Calculated properties

With DFT (PBEsol), we obtain for a (110) thin film of SnSeS (slab thickness ca. 8 Å, Miller indices {100} in the underlying cubic lattice, Te substitution at the outermost S positions) a mean NN distance of 2.592 Å, a vertical distance between the top and bottom atoms of 6.599 Å and a shortest interatomic distance between a substituted site and the remainder of the film of 2.744 Å. With DFT (PBE), we obtain for a (10-10) film of AuCuSn2 (about 8 Å thick, with In for the outermost Sn) a mean NN distance of 2.679 Å, a vertical distance between the top and bottom atoms of 5.738 Å and a shortest interatomic distance between a substituted site and the remainder of the film of 2.690 Å.